Simulation summary

Calculations on an O atom (bonded to 2 Ga and 1 Zn; 2.80 Å from the defect) at an O vacancy holding two H (charge 0; as two H on metals; the missing O was bonded to 1 Ga and 2 Zn; nearest metals Ga at 1.9 Å, Zn at 1.9 Å, Zn at 2.1 Å, Zn at 3.1 Å and Ga at 3.3 Å) in amorphous mixed oxide of indium, gallium and zinc in the atomic proportions 1:1:2 with r²SCAN (remark: such values missed their lab check; a learned potential made the glass) yield a ¹⁷O quadrupole coupling constant (C_Q) of 4.18 MHz and a quadrupole asymmetry parameter η of 0.58.

With GGA-PBEsol, we obtain for the band of the symmetric Ir-N stretch of NH2 bonded to two Ir (2 modes per cell) at the reacting site after the step N2H4 → NH2* + NH2* (N2H4 dissociates at its N-N bond) on bare Ir(111) (1.0 nm² cell) (remark: such values missed their lab check in r2SCAN+rVV10; the product may have lower forms) an intensity-weighted mean harmonic frequency of 551 1/cm.